Within DFT-r2SCAN, the (100) surface of K2MgPb (Cmcm) is found to have an IP of 2.21 eV.